Computed values

rubidium tungsten bromide (Rb2WBr6) (space group C2/m) by r²SCAN+U+rVV10 → average second-order on-site IFC of Rb atoms 16 N/m, average second-order on-site IFC of W atoms 249 N/m, average second-order on-site IFC of Br atoms 68 N/m
strontium calcium fluoride (Sr4CaF10) (space group I4/m) by r2SCAN meta-GGA → average second-order on-site IFC of Sr atoms 140 N/m, average second-order on-site IFC of Ca atoms 113 N/m, average second-order on-site IFC of F atoms 77 N/m
cobalt gold oxide (CoAuO2) (space group R-3m) by r²SCAN+U → average second-order on-site IFC of Co atoms 483 N/m, average second-order on-site IFC of Au atoms 204 N/m, average second-order on-site IFC of O atoms 286 N/m
SrMgSn(PO4)2 (space group P-1) by r2SCAN meta-GGA → average second-order on-site IFC of Sr atoms 98 N/m, average second-order on-site IFC of Mg atoms 199 N/m, average second-order on-site IFC of Sn atoms 180 N/m, average second-order on-site IFC of P atoms 1009 N/m, average second-order on-site IFC of O atoms 333 N/m
MgCdSeS (space group R3m) by r²SCAN+rVV10 → average second-order on-site IFC of Mg atoms 96 N/m, average second-order on-site IFC of Cd atoms 103 N/m, average second-order on-site IFC of Se atoms 130 N/m, average second-order on-site IFC of S atoms 114 N/m
Ag(C4H4N2)(NO2) (space group C2/c) by r²SCAN+rVV10 → average second-order on-site IFC of Ag atoms 74 N/m, average second-order on-site IFC of C atoms 820 N/m, average second-order on-site IFC of O atoms 332 N/m, average second-order on-site IFC of N atoms 609 N/m, average second-order on-site IFC of H atoms 233 N/m
GaSi3C3N (space group Pm) by r2SCAN meta-GGA → average second-order on-site IFC of Ga atoms 281 N/m, average second-order on-site IFC of Si atoms 430 N/m, average second-order on-site IFC of C atoms 396 N/m, average second-order on-site IFC of N atoms 352 N/m
CaLa4Si3O13 (space group P63) by r2SCAN meta-GGA → average second-order on-site IFC of Ca atoms 125 N/m, average second-order on-site IFC of La atoms 193 N/m, average second-order on-site IFC of Si atoms 745 N/m, average second-order on-site IFC of O atoms 251 N/m
iron tin fluoride (FeSn2F6) (space group P-1) by r²SCAN+U+rVV10 → average second-order on-site IFC of Fe atoms 164 N/m, average second-order on-site IFC of Sn atoms 118 N/m, average second-order on-site IFC of F atoms 75 N/m
tantalum vanadium oxide (TaVO4) (space group P21/c) by r²SCAN+U → average second-order on-site IFC of Ta atoms 427 N/m, average second-order on-site IFC of V atoms 276 N/m, average second-order on-site IFC of O atoms 223 N/m
lanthanum gold germanide (LaAuGe) (space group P63mc) by r2SCAN meta-GGA → average second-order on-site IFC of La atoms 82 N/m, average second-order on-site IFC of Au atoms 90 N/m, average second-order on-site IFC of Ge atoms 107 N/m
Cu2SnSe2S (space group Cmc21) by r2SCAN meta-GGA → average second-order on-site IFC of Cu atoms 62 N/m, average second-order on-site IFC of Sn atoms 166 N/m, average second-order on-site IFC of Se atoms 127 N/m, average second-order on-site IFC of S atoms 121 N/m
CaScAlSiO6 (space group C2) by r2SCAN meta-GGA → average second-order on-site IFC of Ca atoms 121 N/m, average second-order on-site IFC of Sc atoms 287 N/m, average second-order on-site IFC of Al atoms 455 N/m, average second-order on-site IFC of Si atoms 725 N/m, average second-order on-site IFC of O atoms 286 N/m
PrRhSn intermetallic (space group P-62m) by r2SCAN meta-GGA → average second-order on-site IFC of Pr atoms 93 N/m, average second-order on-site IFC of Rh atoms 81 N/m, average second-order on-site IFC of Sn atoms 115 N/m
MnOSe (space group Pnma) by r²SCAN+rVV10 → average second-order on-site IFC of Mn atoms 262 N/m, average second-order on-site IFC of O atoms 177 N/m, average second-order on-site IFC of Se atoms 138 N/m
CaAl4O7 (space group C2/c) by r2SCAN meta-GGA → average second-order on-site IFC of Ca atoms 128 N/m, average second-order on-site IFC of Al atoms 457 N/m, average second-order on-site IFC of O atoms 296 N/m
tantalum molybdenum nitride (TaMoN) (space group P4/nmm) by r2SCAN meta-GGA → average second-order on-site IFC of Ta atoms 268 N/m, average second-order on-site IFC of Mo atoms 328 N/m, average second-order on-site IFC of N atoms 238 N/m
Gd(OH)3 (space group P63/m) by r2SCAN meta-GGA → average second-order on-site IFC of Gd atoms 231 N/m, average second-order on-site IFC of O atoms 367 N/m, average second-order on-site IFC of H atoms 284 N/m
CaAuBi intermetallic (space group F-43m) by r²SCAN+rVV10 → average second-order on-site IFC of Ca atoms 76 N/m, average second-order on-site IFC of Au atoms 69 N/m, average second-order on-site IFC of Bi atoms 94 N/m
V3SiC (space group Cmcm) by r2SCAN meta-GGA → average second-order on-site IFC of V atoms 238 N/m, average second-order on-site IFC of Si atoms 226 N/m, average second-order on-site IFC of C atoms 286 N/m
orthorhombic TmVO3 by r²SCAN+U → average second-order on-site IFC of Tm atoms 222 N/m, average second-order on-site IFC of V atoms 340 N/m, average second-order on-site IFC of O atoms 199 N/m
cobalt zirconium chloride (CoZr6Cl15) (space group Im-3m) by r2SCAN meta-GGA → average second-order on-site IFC of Co atoms 302 N/m, average second-order on-site IFC of Zr atoms 213 N/m, average second-order on-site IFC of Cl atoms 81 N/m
NASICON NaTi2(PO4)3 by r2SCAN meta-GGA → average second-order on-site IFC of Na atoms 42 N/m, average second-order on-site IFC of Ti atoms 388 N/m, average second-order on-site IFC of P atoms 982 N/m, average second-order on-site IFC of O atoms 350 N/m
BaCu3O4 (space group Cmmm) by r2SCAN meta-GGA → average second-order on-site IFC of Ba atoms 91 N/m, average second-order on-site IFC of Cu atoms 240 N/m, average second-order on-site IFC of O atoms 163 N/m